{"formula": "Y2Au2Sn", "sg": "P4_2/mnm, no. 136", "xc": "r²SCAN", "remark": "with spin-orbit coupling", "energy above the convex hull of competing phases [meV atom⁻¹]": 46}